formula  symmetry  system  functional  remark  result
monoclinic Pt₂Se₁₀Ta₂Ti  No. 8  two-dimensional crystal, 2 layers  r²SCAN+D3(BJ)  -  mean nearest-neighbor separation 2.521 Å; thickness between the outermost atoms 9.386 Å; mean spacing of neighbouring layers 5.943 Å
hexagonal Ga₂Ni₄ScTi  No. 187  neutral vacancy on the scandium sublattice, 32-atom cell  PBEsol  -  DOS within ~0.4 eV of E_F 0.726 states/eV per atom
tetragonal O₃W  No. 113  tin substituting for tungsten, 1 in 8  r2SCAN  doubtful: the cells may differ in a second way, such as a distortion that only some of them made, so their differences needn't come from the stated change  substitutional energy 6.92 eV
cubic Br₆Rb₂Zr (111) surface  No. 225  6.1 Å film  r2SCAN  -  specific surface energy 0.07 J m⁻²